Within r2SCAN+rVV10, a neutral H interstitial in Pd2Ni in I4/mmm (27-atom cell, Pd-rich) (remark: doubtful: the cells may be in different spin or electronic states, so their differences needn't come from the stated change) is found to have an energy of formation of -0.1 eV.
Within r2SCAN+rVV10, a neutral Si-on-Sn antisite (SiSn) in Si3Sn in Cm (Sn-rich environment, 40 atoms per supercell) is found to have an energy of formation of -0.6 eV.
A neutral vacant Ta site (Va_Ta) (next to 1 Au, 3 Ta and 12 V) in AuTa3V8 in P3m1 (relative to the pure elements, supercell of 36 atoms) was studied in OFR2 (remark: doubtful: it includes the strain energy of another functional's geometry), where its energy of formation equals 5.1 eV.
Within GGA-PBEsol, a neutral O interstitial (O_i) in AsCs2Li4Sb in Pmm2 (relative to the pure elements, supercell of 32 atoms) is found to have an energy of formation of -2.5 eV.
A neutral Pd vacancy (site 2 of 2) in Ti4VPd3 in P4/mmm (32-atom cell, from the pure elements) was studied in PET-OMat-S (machine-learned potential), where its energy of formation equals 2.4 eV.
Within r2SCAN+D3(BJ), a neutral vacant Zn site (VZn) (site 5 of 5) in Cd3Se8Zn5 in Pmm2 (relative to the pure elements, supercell of 32 atoms) (remark: doubtful: it includes the strain energy of another functional's geometry) is found to have an energy of formation of 3.9 eV.
Within GGA-PBEsol, a neutral vacant Sc site (VSc) (site 2 of 2) in In3N7Sc4 in Immm (relative to the pure elements, supercell of 28 atoms) (remark: doubtful) is found to have an energy of formation of 9.2 eV.
A neutral vacant Zr site (VZr) in N5TiZr4 in I4/m (relative to the pure elements, supercell of 30 atoms) was studied in r2SCAN+SOC (remark: doubtful: it includes the strain energy of another functional's geometry), where its energy of formation equals 2.5 eV.
Within MACE-MPA-0 (machine-learned potential), a neutral S vacancy in AgAlGeS4 in I-4 (35-atom cell, from the pure elements) is found to have an energy of formation of 2.1 eV.
A neutral vacant Zn site (VZn) (site 2 of 2) in MgO8Si2Zn3 in C2 (relative to the pure elements, supercell of 28 atoms) was studied in GGA-PBEsol, where its energy of formation equals 6.6 eV.
Within GGA-PBEsol, a neutral vacant Ru site (VRu) in Ge2LaRu2Sr in P4mm (relative to the pure elements, supercell of 24 atoms) is found to have an energy of formation of 1.3 eV.
Within HSE, a neutral vacant Ca site (VCa) (site 1 of 2) in As5Ca8S in I-4 (relative to the pure elements, supercell of 28 atoms) (remark: doubtful: it includes the strain energy of another functional's geometry) is found to have an energy of formation of 2.4 eV.
The neutral Se self-interstitial (Se_i) in Cr5KSe8 in C2/m (relative to the pure elements, supercell of 28 atoms) was studied in r2SCAN+rVV10 (remark: doubtful: it includes the strain energy of another functional's geometry), where its energy of formation equals 1.8 eV.
Within GGA-PBEsol, a neutral Al-on-Cu antisite (next to 6 Al, 4 Cu and 2 Ni) in NiCu5Al4 in Cm (30-atom cell, from the pure elements) is found to have an energy of formation of 0.2 eV.
Within optB88-vdW, a neutral Se vacancy (site 1 of 3) in TaW3S5Se3 in P1 (24-atom cell, from the pure elements) (remark: doubtful: it includes the strain energy of another functional's geometry) is found to have an energy of formation of 3.0 eV.
Within HSE, a neutral vacant Zr site (VZr) (17-fold site) in CSn3Zr5 in P63/mcm (relative to the pure elements, supercell of 36 atoms) (remark: doubtful: it includes the strain energy of another functional's geometry) is found to have an energy of formation of 4.4 eV.
Within DFT-LDA, a neutral vacant Pd site (VPd) in Cs2H4Pd in P42/mnm (relative to the pure elements, supercell of 28 atoms) (remark: doubtful: it includes the strain energy of another functional's geometry) is found to have an energy of formation of 2.3 eV.
Within MACE-MPA-0 (machine-learned potential), a neutral Nb vacancy (4-fold site) in Nb5Si2P in Fmmm (32-atom cell, from the pure elements) is found to have an energy of formation of 2.0 eV.
A neutral vacant In site (VIn) in AuInNi4 in F-43m (relative to the pure elements, supercell of 24 atoms) was studied in optB88-vdW (remark: not the ground state; doubtful: it includes the strain energy of another functional's geometry), where its energy of formation equals 1.8 eV.
Within DFT-LDA, a neutral vacant Te site (VTe) (site 7 of 7) in Mo3STe7Ti in Pm (relative to the pure elements, supercell of 24 atoms) (remark: doubtful: it includes the strain energy of another functional's geometry) is found to have an energy of formation of 3.2 eV.
Within HSE, a neutral H interstitial (H_i) in IrLa2 in P-3m1 (La-rich environment, 27 atoms per supercell) (remark: doubtful: it includes the strain energy of another functional's geometry) is found to have an energy of formation of -0.6 eV.
Within HSE, a neutral P-on-B antisite in Al3BP2As2 in Pmm2 (72-atom cell, from the pure elements) (remark: doubtful: it includes the strain energy of another functional's geometry) is found to have an energy of formation of 0.6 eV.
Within r2SCAN+rVV10, a neutral vacant Co site (VCo) in Al2CoCu3Hf2 in P3m1 (relative to the pure elements, supercell of 32 atoms) is found to have an energy of formation of 1.6 eV.
A neutral Pd-on-Nb antisite (PdNb) in NbPdTiZn in P4mm (relative to the pure elements, supercell of 32 atoms) was studied in r2SCAN+D3(BJ), where its energy of formation equals -0.4 eV.
A neutral vacant Sr site (VSr) in Ag2S2Sr in I41/amd (relative to the pure elements, supercell of 30 atoms) was studied in HSE (remark: doubtful: it includes the strain energy of another functional's geometry), where its energy of formation equals 7.4 eV.
A neutral S vacancy in ScPd5S in P4/mmm (28-atom cell, from the pure elements) was studied in HSE (remark: doubtful: it includes the strain energy of another functional's geometry), where its energy of formation equals 1.4 eV.
Within r²SCAN, a neutral vacant Y site (VY) (next to 2 Pd and 2 Se) in Pd2Se2Y7 in Imm2 (relative to the pure elements, supercell of 33 atoms) is found to have an energy of formation of 2.5 eV.
Within HSE, a neutral As-on-Zn antisite (AsZn) in As2CdLa2O2Zn in P-4m2 (relative to the pure elements, supercell of 32 atoms) (remark: doubtful: it includes the strain energy of another functional's geometry) is found to have an energy of formation of 2.8 eV.
Within PET-OMat-S (machine-learned potential), a neutral N interstitial in Ca2Cu3AlGe4 in P-4m2 (30-atom cell, from the pure elements) is found to have an energy of formation of 0.9 eV.
Within GGA-PBEsol, a neutral vacant Ga site (VGa) in Al5As2GaSb4 in P3m1 (relative to the pure elements, supercell of 48 atoms) (remark: doubtful) is found to have an energy of formation of 1.8 eV.
A neutral Rb vacancy in Rb2MgMnF6 in P4/mmm (30-atom cell, from the pure elements) was studied in r²SCAN (remark: not the ground state), where its energy of formation equals 3.9 eV.
A neutral vacant Ir site (VIr) in HfIrRhSn in I-4m2 (relative to the pure elements, supercell of 32 atoms) was studied in OFR2 (remark: doubtful: it includes the strain energy of another functional's geometry), where its energy of formation equals 1.4 eV.